At the r²SCAN+rVV10 with HSE06 band edges level, a film of lead(111) on gallium nitride (10−10) shows an electron barrier of 1.20 eV. When Pb on GaN is measured, the Schottky barrier for electrons is 0.73 eV ((0001) face, laterally homogeneous, extrapolated to n=1, I/V).
At the r²SCAN with HSE06 band edges level, an YAg/aluminum nitride (0001) Schottky junction (remark: this method failed its lab check) shows an electron barrier of 3.06 eV and a hole barrier of 2.55 eV.
At the r²SCAN+rVV10 with HSE06 band edges level, Fm-3m Ag(100) on P21/c TaON(11-1) (remark: this method failed a lab check: a barrier's change between two metals on one substrate) shows an electron barrier of 0.22 eV and a hole barrier of 2.86 eV.
At the r²SCAN+rVV10 with HSE06 band edges level, Pm-3m TbMg(100) on Cmc21 Y3GaO6(110) (remark: this method failed a lab check: a barrier's change between two metals on one substrate; 4f levels left out) shows an electron barrier of 1.21 eV and a hole barrier of 4.23 eV.
At the r²SCAN+rVV10 with HSE06 band edges level, the ruthenium(10-11) [P63/mmc]/InGaN2(010) [Pmc21] [wurtzite (10-10)] contact (remark: this method failed a lab check: a barrier's change between two metals on one substrate) shows an electron barrier of -0.15 eV and a hole barrier of 1.75 eV.
According to r²SCAN with HSE06 band edges, ScB2 on 3C-SiC(001) (remark: this method failed its lab check) has an electron barrier of 0.53 eV and a hole barrier of 1.70 eV.
According to r²SCAN+rVV10 with HSE06 band edges, the molybdenum phosphide (10-10) [P-6m2]/rubidium hexachloroplumbate (100) [Fm-3m] contact (remark: this method failed a lab check: a barrier's change between two metals on one substrate) has an electron barrier of 0.41 eV and a hole barrier of 1.86 eV.
According to r²SCAN+rVV10 with HSE06 band edges, the gold(111) [Fm-3m]/cadmium selenide (0001)A [P63mc] contact (remark: this method failed a lab check: a barrier's change between two metals on one substrate) has an electron barrier of 0.50 eV and a hole barrier of 0.95 eV. As measured, Au on CdSe has a Schottky barrier for electrons of 0.49 eV (vacuum-cleaved, photoresponse).
According to r²SCAN with hybrid band edges, a-Y0.8Ti0.2O1.6 on top of 4H-SiC (remark: a learned potential made the glass; this method failed a lab check: barrier for electrons) has an electron barrier of 0.183 eV.
At the r²SCAN with HSE06 band edges level, an ytterbium/aluminum phosphide (001) Schottky junction (remark: this method failed a lab check: a barrier's change between two contacts on one III–V crystal; this method failed a lab check: a barrier's change between two nitrides or other such compounds on Si or Ge) shows an electron barrier of 0.15 eV and a hole barrier of 2.11 eV.
According to r²SCAN with HSE06 band edges, Mo2B on Ge(001) (remark: this method failed its lab check) has an electron barrier of 0.59 eV and a hole barrier of 0.06 eV.
At the r²SCAN with HSE06 band edges level, a trimolybdenum silicide/InAlP2(110) Schottky junction (remark: this method failed a lab check: a barrier's change between two contacts on one III–V crystal; this method failed a lab check: a barrier's change between two nitrides or other such compounds on Si or Ge) shows an electron barrier of 0.94 eV and a hole barrier of 1.29 eV.